First-principles data

[PET-OMat-S (machine-learned potential)] cubic Ga6CrLa2 (Fm-3m, cubic), (110) facet, 12.6 Å film (remark: not the ground state): surface energy = 1.08 J m⁻²
[r2SCAN meta-GGA] Sr3Ag2 (R-3), Ba substituting for Sr (14-fold site), 11.1% Ba: mean density of states in a window of roughly ±0.4 eV centred on EF = 0.756 states/eV per atom
[DFT (PBEsol)] hexagonal Ga3In2NiY3 (P-62m, hexagonal): lowest zone-center optical phonon frequency (negative if imaginary) = 85.86 1/cm
[r2SCAN meta-GGA] tetragonal CuPd8 (I4/mmm, tetragonal), (110) facet, 17.3 Å film: mean nearest-neighbour distance = 2.692 angstrom, z_max − z_min of the slab's atomic positions = 15.41 angstrom, smallest interatomic separation = 2.675 angstrom
[OFR2] trigonal Zr3HfSb2As2 (P3m1, trigonal), Ge at the As position (next to 6 Zr), 1 in 8 (remark: doubtful: it includes the strain energy of another functional's geometry): substitution energy E_sub = 0.88 eV
[HSE12s] monoclinic Ir5Fe (Cm, monoclinic), (010) facet, 8.1 Å film: mean density of states in a window of roughly ±0.2 eV centred on EF = 0.609 states/eV per atom, spin polarization near the Fermi level = 1.51 %, maximum local spin moment = 3.876 Bohr magnetons
[DFT (PBEsol)] tetragonal Ga7As2Sb5 (I-4m2, tetragonal), Ge at the Sb position (site 3 of 3), 1 in 10: substitution energy E_sub = 0.45 eV
[HISS] monoclinic Ga5InTe4S2 (Cm, monoclinic), two-dimensional structure, 1 layer: electron effective mass = 0.32 m0
[SCAN+rVV10] tetragonal AgAuSc (P4/mmm, tetragonal), (110) facet, 9.9 Å film (remark: doubtful: it includes the strain energy of another functional's geometry): surface energy = 1.40 J m⁻²
[r2SCAN meta-GGA] monoclinic Ti3HfMg2O10 (Cm, monoclinic): average distance between Ti and its 6 nearest neighbours = 1.987 angstrom, average distance between Hf and its 6 nearest neighbours = 2.060 angstrom
[DFT (PBEsol)] Zr5TiN (Cm): volume per atom = 19.1 A^3/atom
[HSE06 hybrid DFT] tetragonal AlVSrS4 (P4/nbm, tetragonal): lattice parameter a = 7.484 angstrom, unit-cell parameter c = 6.059 angstrom, ρ_calc = 2.875 g/cc, mean nearest-neighbour distance = 2.393 angstrom, average distance between V and its 4 nearest neighbours = 2.330 angstrom
[WC] trigonal AlGa2BP4 (P3m1, trigonal), neutral missing Ga atom (site 1 of 2), 32-atom cell, from the pure elements (remark: doubtful: it includes the strain energy of another functional's geometry): formation energy = 3.36 eV
[HSE06 hybrid DFT] CuAu3Hf2, thin film exposing the (110) face, about 7 Å thick: electron work function = 4.45 eV
[WC] tetragonal AlPd2Y3 (P4/mmm, tetragonal), (101) facet, 9.9 Å film: electron work function = 2.89 eV
[vdW-DF3-opt2] monoclinic Bi3CuO6 (P2/m, monoclinic), (110) facet, 12.6 Å film: conduction band minimum below the vacuum level = 5.01 eV
[MACE-MPA-0 (machine-learned potential)] L12 Pt3Mn (Pm-3m, cubic), Ge at the Mn position, 1 in 8: substitution energy E_sub = 0.60 eV
[r2SCAN meta-GGA] tetragonal MnY2Se4 (I4_1/amd, tetragonal), Fe at the Mn position, 1 in 4: substitution energy E_sub = 1.62 eV
[optB86b-vdW] tetragonal HfCo2Si2 (I4/mmm, tetragonal): mean density of states in a window of roughly ±0.4 eV centred on EF = 0.557 states/eV per atom
[HSE06 hybrid DFT] La8As3P3N (R-3m), O substituting for P, 1 in 6: mean density of states in a window of roughly ±0.4 eV centred on EF = 0.478 states/eV per atom
[PET-MAD-S 1.6 (machine-learned potential)] orthorhombic Hg2CdS2Se (Cmc2_1, orthorhombic), (010) facet, 10.9 Å film: surface energy = 0.25 J m⁻²
[HSE06 hybrid DFT] Ba3Pd3Cu (C2/m) (remark: doubtful: it includes the strain energy of another functional's geometry): heat of formation = -0.54 eV atom⁻¹
[HSE06 hybrid DFT] monoclinic ScLaGe2O7 (C2, monoclinic), neutral O interstitial, 33-atom cell, from the pure elements: formation energy = 1.54 eV
[r2SCAN meta-GGA] orthorhombic Rh2Ru4NbTa (Pmm2, orthorhombic): lattice parameter a = 3.874 angstrom, b-axis length = 3.881 angstrom, unit-cell parameter c = 7.702 angstrom